otherwise hydrogen-terminated Ge(110) surface, reaction GeCl4(g) → GeCl3* + Cl* (dissociative adsorption) at two bonded surface atoms (bare Ge and bare Ge), in-plane supercell area 1.36 nm² by transition-state theory on HSE06-D3(BJ)//r2SCAN+rVV10 (remark: r2SCAN+rVV10 missed its lab check on barriers) => log10 of the rate of crossing the barrier in s⁻¹ (from the gas at 1 Torr, per free site, 300 °C) 3.0, log10 of the rate of crossing the barrier in s⁻¹ (from the gas at 1 Torr, per free site, 400 °C) 2.8, log10 of the rate of crossing the barrier in s⁻¹ (from the gas at 1 Torr, per free site, 500 °C) 2.6, log10 of the rate constant of crossing the barrier in s⁻¹ (from the adsorbed state, 300 °C) 9.6, log10 of the rate constant of crossing the barrier in s⁻¹ (from the adsorbed state, 400 °C) 10.0, log10 of the rate constant of crossing the barrier in s⁻¹ (from the adsorbed state, 500 °C) 10.3
Si₀.₅Ge₀.₅(100)-(2×1), with one H on each dimer atom, etch step (*Si)2(*SiH)GeH + HF(g) → (*Si)2GeHF + *SiH2 (HF breaking the Ge-Si dimer bond), Ge site with initial d(Ge–H) = 1.54 Å and d(Ge–Si) = 2.40, 2.41, 2.44 Å, 1.22 nm² supercell by transition-state theory on RPBE//r2SCAN+rVV10 (remark: r2SCAN+rVV10 missed its lab check on barriers; one random arrangement of the alloy) => log10 of the rate of crossing the barrier in s⁻¹ (from the gas at 1 Torr, per free site, 25 °C) -21.9, log10 of the rate of crossing the barrier in s⁻¹ (from the gas at 1 Torr, per free site, 250 °C) -11.0, log10 of the rate of crossing the barrier in s⁻¹ (from the gas at 1 Torr, per free site, 600 °C) -5.1
low-cristobalite SiO₂(101) carrying 4.9 single silanol (≡Si–OH) sites per nm², etch step (*O)3Si(NH2) + HF(g) → (*O)3SiF + NH3(g) (HF replacing NH2), A_cell = 1.63 nm² by transition-state theory on RPBE//r2SCAN+rVV10 (remark: r2SCAN+rVV10 missed its lab check on barriers) => log10 of the rate of crossing the barrier in s⁻¹ (from the gas at 1 Torr, per free site, 250 °C) -3.1, log10 of the rate of crossing the barrier in s⁻¹ (from the gas at 1 Torr, per free site, 600 °C) -1.0, log10 of the rate constant of crossing the barrier in s⁻¹ (from the adsorbed state, 25 °C) -5.9, log10 of the rate constant of crossing the barrier in s⁻¹ (from the adsorbed state, 250 °C) 2.2, log10 of the rate constant of crossing the barrier in s⁻¹ (from the adsorbed state, 600 °C) 6.4
stepped silicon (001)-(2×1) surface, rebonded SB edge structure, all other surface sites capped by H, reaction AsH3(g) → AsH2* + H* (dissociative adsorption) at the two atoms of the upper terrace's last dimer (bare Si and bare Si), in-plane supercell area 4.73 nm² by transition-state theory on RPBE//r2SCAN+rVV10 (remark: r2SCAN+rVV10 missed its lab check on barriers) => log10 of the rate of crossing the barrier in s⁻¹ (from the gas at 1 Torr, per free site, 400 °C) 0.8, log10 of the rate of crossing the barrier in s⁻¹ (from the gas at 1 Torr, per free site, 600 °C) 1.2, log10 of the rate of crossing the barrier in s⁻¹ (from the gas at 1 Torr, per free site, 800 °C) 1.5, log10 of the rate of crossing the barrier in s⁻¹ (from the gas at 1 Torr, per free site, 1000 °C) 1.7, log10 of the rate constant of crossing the barrier in s⁻¹ (from the adsorbed state, 400 °C) 9.9
hydroxylated (110) face of rutile SnO₂ with 4.7 terminal OH and 4.7 bridging OH per nm², reaction O-Sn(NMe2)3* + H2O → O-Sn(NMe2)2(OH)* + HNMe2 (co-reactant's ligand exchange; following O-H* + Sn(NMe2)4 → O-Sn(NMe2)3* + HNMe2; the grafted Sn is bonded to one O and one OH of the surface), in-plane supercell area 1.29 nm² by transition-state theory on rev-vdW-DF2//r2SCAN+rVV10 (remark: r2SCAN+rVV10 missed its lab check on barriers; a barrierless path may exist; a lower path may exist; sensitive to the slab's thickness) => log10 of the rate of crossing the barrier in s⁻¹ (from the gas at 1 Torr, per free site, 100 °C) -0.7, log10 of the rate of crossing the barrier in s⁻¹ (from the gas at 1 Torr, per free site, 200 °C) -0.2, log10 of the rate of crossing the barrier in s⁻¹ (from the gas at 1 Torr, per free site, 300 °C) 0.2, log10 of the rate of crossing the barrier in s⁻¹ (from the gas at 1 Torr, per free site, 400 °C) 0.5, log10 of the rate constant of crossing the barrier in s⁻¹ (from the adsorbed state, 100 °C) 1.7, log10 of the rate constant of crossing the barrier in s⁻¹ (from the adsorbed state, 200 °C) 4.1
hydroxylated (001) surface of anatase TiO₂, bearing 4.7 terminal OH groups per square nanometre, reaction O-TiCl3* + H2O → O-TiCl2(OH)* + HCl (co-reactant's ligand exchange; following O-H* + TiCl4 → O-TiCl3* + HCl; the grafted Ti is bonded to one O and one OH of the surface), in-plane supercell area 1.28 nm² by transition-state theory on rev-vdW-DF2//r2SCAN+rVV10 (remark: r2SCAN+rVV10 missed its lab check on barriers; a higher saddle may lie on the way; the barrier may be largely the molecule's release from another site) => log10 of the rate of crossing the barrier in s⁻¹ (from the gas at 1 Torr, per free site, 100 °C) 1.8, log10 of the rate of crossing the barrier in s⁻¹ (from the gas at 1 Torr, per free site, 200 °C) 1.8, log10 of the rate of crossing the barrier in s⁻¹ (from the gas at 1 Torr, per free site, 300 °C) 1.8, log10 of the rate of crossing the barrier in s⁻¹ (from the gas at 1 Torr, per free site, 400 °C) 1.9, log10 of the rate constant of crossing the barrier in s⁻¹ (from the adsorbed state, 100 °C) 2.0, log10 of the rate constant of crossing the barrier in s⁻¹ (from the adsorbed state, 200 °C) 4.2
otherwise H-covered 4H-SiC(000-1) with bilayer steps, reaction SiCl3CH3(g) → SiCl2CH3* + Cl* (dissociative adsorption) at two neighbouring atoms of a step's edge (bare Si and bare Si), 2.62 nm² cell by transition-state theory on HSE06-D3(BJ)//r2SCAN+rVV10 (remark: r2SCAN+rVV10 missed its lab check on barriers; a barrierless path may exist; a higher saddle may lie on the way; a spin crossing wasn't calculated; a structure isn't fully relaxed; its electronic state is in doubt) => log10 of the rate of crossing the barrier in s⁻¹ (from the gas at 1 Torr, per free site, 1100 °C) 2.5, log10 of the rate of crossing the barrier in s⁻¹ (from the gas at 1 Torr, per free site, 1350 °C) 2.5, log10 of the rate of crossing the barrier in s⁻¹ (from the gas at 1 Torr, per free site, 1600 °C) 2.5
clean GaAs(001)-β2(2×4), reaction H2O(g) → OH* + H* (dissociative adsorption) at the two atoms of one dimer (bare As and bare As), the dimer is a top one, 2.55 nm² cell by transition-state theory on r2SCAN+rVV10 (remark: this method missed its lab check on barriers) => log10 of the rate of crossing the barrier in s⁻¹ (from the gas at 1 Torr, per free site, 400 °C) -12.2, log10 of the rate of crossing the barrier in s⁻¹ (from the gas at 1 Torr, per free site, 550 °C) -9.4, log10 of the rate of crossing the barrier in s⁻¹ (from the gas at 1 Torr, per free site, 700 °C) -7.4, log10 of the rate constant of crossing the barrier in s⁻¹ (from the adsorbed state, 400 °C) -8.0, log10 of the rate constant of crossing the barrier in s⁻¹ (from the adsorbed state, 550 °C) -4.1, log10 of the rate constant of crossing the barrier in s⁻¹ (from the adsorbed state, 700 °C) -1.4
β-Si₃N₄(0001) with 6.0 surface NH₂ and 6.0 surface NH species per square nanometre, reaction N-H* + AlMe2Cl → N-AlMeCl* + CH4 (first ligand exchange), in-plane supercell area 1.50 nm² by transition-state theory on ωB97M-V//r2SCAN+rVV10 with a CCSD(T) cluster correction (remark: r2SCAN+rVV10 missed its lab check on barriers) => log10 of the rate of crossing the barrier in s⁻¹ (from the gas at 1 Torr, per free site, 400 °C) 1.1, log10 of the rate constant of crossing the barrier in s⁻¹ (from the adsorbed state, 100 °C) -6.8, log10 of the rate constant of crossing the barrier in s⁻¹ (from the adsorbed state, 200 °C) -2.6, log10 of the rate constant of crossing the barrier in s⁻¹ (from the adsorbed state, 300 °C) 0.1, log10 of the rate constant of crossing the barrier in s⁻¹ (from the adsorbed state, 400 °C) 2.0
F-covered amorphous HfO₂ (6.7 F atoms/nm²), ligand transfer F* + SiCl2(CH3)2 → Cl* + SiFCl(CH3)2, which hands Cl to a top Hf atom (originally bonded to 5 F and 1 O), 1.19 nm² slab cell by transition-state theory on r2SCAN+rVV10 (remark: this method missed its lab check on barriers; a higher saddle may lie on the way; one patch of a glass that a learned potential made; the barrier may be largely the molecule's release from another site; the surface is metastable, as it has a lower form) => log10 of the rate of crossing the barrier in s⁻¹ (from the gas at 1 Torr, per free site, 150 °C) -2.3, log10 of the rate of crossing the barrier in s⁻¹ (from the gas at 1 Torr, per free site, 250 °C) -1.9, log10 of the rate of crossing the barrier in s⁻¹ (from the gas at 1 Torr, per free site, 350 °C) -1.6, log10 of the rate constant of crossing the barrier in s⁻¹ (from the adsorbed state, 150 °C) -1.6, log10 of the rate constant of crossing the barrier in s⁻¹ (from the adsorbed state, 250 °C) 0.9, log10 of the rate constant of crossing the barrier in s⁻¹ (from the adsorbed state, 350 °C) 2.5
fluorinated wz-ZnO(101̄0), 11.9 F nm⁻², ligand transfer F* + CCl4 → Cl* + CFCl3, which hands Cl to a top Zn atom (originally bonded to 4 F and 1 O), 1.34 nm² slab cell by transition-state theory on r2SCAN+rVV10 (remark: this method missed its lab check on barriers; a higher saddle may lie on the way; the surface is metastable, as it has a lower form) => log10 of the rate of crossing the barrier in s⁻¹ (from the gas at 1 Torr, per free site, 150 °C) 2.0, log10 of the rate of crossing the barrier in s⁻¹ (from the gas at 1 Torr, per free site, 250 °C) 2.0, log10 of the rate of crossing the barrier in s⁻¹ (from the gas at 1 Torr, per free site, 350 °C) 2.0, log10 of the rate constant of crossing the barrier in s⁻¹ (from the adsorbed state, 150 °C) 7.2, log10 of the rate constant of crossing the barrier in s⁻¹ (from the adsorbed state, 250 °C) 8.2, log10 of the rate constant of crossing the barrier in s⁻¹ (from the adsorbed state, 350 °C) 8.9
(011̄2) face of α-AlF₃ after addition of one AlF₃ formula unit, ligand transfer F* + SiBr4 → Br* + SiFBr3, which hands Br to the added Al atom (originally bonded to 5 F), 1.92 nm² slab cell by transition-state theory on ωB97M-V//r2SCAN+rVV10 (remark: r2SCAN+rVV10 missed its lab check on barriers; a higher saddle may lie on the way; a lower path may exist; the barrier may be largely the molecule's release from another site) => log10 of the rate of crossing the barrier in s⁻¹ (from the gas at 1 Torr, per free site, 150 °C) -8.0, log10 of the rate of crossing the barrier in s⁻¹ (from the gas at 1 Torr, per free site, 250 °C) -6.3, log10 of the rate of crossing the barrier in s⁻¹ (from the gas at 1 Torr, per free site, 350 °C) -5.1, log10 of the rate constant of crossing the barrier in s⁻¹ (from the adsorbed state, 150 °C) -3.8, log10 of the rate constant of crossing the barrier in s⁻¹ (from the adsorbed state, 250 °C) -0.6, log10 of the rate constant of crossing the barrier in s⁻¹ (from the adsorbed state, 350 °C) 1.5
uncovered Cu(111) surface, reaction SiH4 → SiH3* + H* (dissociative adsorption), in-plane supercell area 0.88 nm² by transition-state theory on rev-vdW-DF2//r2SCAN+rVV10 (remark: r2SCAN+rVV10 missed its lab check on barriers) => log10 of the rate of crossing the barrier in s⁻¹ (from the gas at 1 Torr, per free site, 300 °C) 4.9, log10 of the rate of crossing the barrier in s⁻¹ (from the gas at 1 Torr, per free site, 400 °C) 4.6
fluorinated (0001)-oriented alpha-phase Al₂O₃, fluorine areal density 15.3×10¹⁴ cm⁻², ligand transfer F* + HCl → Cl* + HF, which hands Cl to a top Al atom (originally bonded to 3 O and 3 F), 1.37 nm² slab cell by transition-state theory on HSE06-D3(BJ)//r2SCAN+rVV10 (remark: r2SCAN+rVV10 missed its lab check on barriers; a lower path may exist) => log10 of the rate of crossing the barrier in s⁻¹ (from the gas at 1 Torr, per free site, 150 °C) -35.4, log10 of the rate of crossing the barrier in s⁻¹ (from the gas at 1 Torr, per free site, 250 °C) -28.1, log10 of the rate of crossing the barrier in s⁻¹ (from the gas at 1 Torr, per free site, 350 °C) -23.2, log10 of the rate constant of crossing the barrier in s⁻¹ (from the adsorbed state, 150 °C) -28.5, log10 of the rate constant of crossing the barrier in s⁻¹ (from the adsorbed state, 250 °C) -20.9
H/Si(001)-(2×1), H-covered everywhere but the reaction site, reaction Ge2H6(g) → GeH3* + GeH3* (dissociative adsorption; GeH3 goes to the Si atom and GeH3 to the As atom) at the two atoms of one dimer (bare Si and bare As), in-plane supercell area 2.36 nm² by transition-state theory on r2SCAN+rVV10 (remark: this method missed its lab check on barriers) => log10 of the rate of crossing the barrier in s⁻¹ (from the gas at 1 Torr, per free site, 400 °C) 0.3, log10 of the rate of crossing the barrier in s⁻¹ (from the gas at 1 Torr, per free site, 600 °C) 0.8, log10 of the rate of crossing the barrier in s⁻¹ (from the gas at 1 Torr, per free site, 800 °C) 1.1, log10 of the rate of crossing the barrier in s⁻¹ (from the gas at 1 Torr, per free site, 1000 °C) 1.4, log10 of the rate constant of crossing the barrier in s⁻¹ (from the adsorbed state, 400 °C) 8.4, log10 of the rate constant of crossing the barrier in s⁻¹ (from the adsorbed state, 600 °C) 9.4
bare a-InGaZnO₄ slab, etch step CH3Cl(g) → CH3 (on 1 O) + Cl (on 2 Zn) (CH3Cl breaking its C-Cl bond), 1.16 nm² slab cell by transition-state theory on HSE06-D3(BJ)//r2SCAN+rVV10 (remark: not checked against measurements; one patch of a glass that a learned potential made) => log10 of the rate of crossing the barrier in s⁻¹ (from the gas at 1 Torr, per free site, 250 °C) 4.2, log10 of the rate of crossing the barrier in s⁻¹ (from the gas at 1 Torr, per free site, 600 °C) 3.5, log10 of the rate constant of crossing the barrier in s⁻¹ (from the adsorbed state, 25 °C) 0.5, log10 of the rate constant of crossing the barrier in s⁻¹ (from the adsorbed state, 250 °C) 5.5, log10 of the rate constant of crossing the barrier in s⁻¹ (from the adsorbed state, 600 °C) 8.2
clean Si(001)-(2×1) with one Sb atom in the nearest equivalent top-layer site not bonded to the reaction site, reaction Si2H6(g) → Si2H5* + H* (dissociative adsorption) at the two atoms of one dimer (bare Si and bare Si), in-plane supercell area 2.36 nm² by transition-state theory on rev-vdW-DF2//r2SCAN+rVV10 (remark: r2SCAN+rVV10 missed its lab check on barriers) => log10 of the rate of crossing the barrier in s⁻¹ (from the gas at 1 Torr, per free site, 400 °C) 3.1, log10 of the rate of crossing the barrier in s⁻¹ (from the gas at 1 Torr, per free site, 600 °C) 2.7, log10 of the rate of crossing the barrier in s⁻¹ (from the gas at 1 Torr, per free site, 800 °C) 2.5, log10 of the rate of crossing the barrier in s⁻¹ (from the gas at 1 Torr, per free site, 1000 °C) 2.3, log10 of the rate constant of crossing the barrier in s⁻¹ (from the adsorbed state, 400 °C) 9.9, log10 of the rate constant of crossing the barrier in s⁻¹ (from the adsorbed state, 600 °C) 10.2